compound, space group, theory, compression modulus [GPa]
cubic BaSrTiPbO₆, "F4̄3m, #216", MACE-MPA-0 (machine-learned potential), 135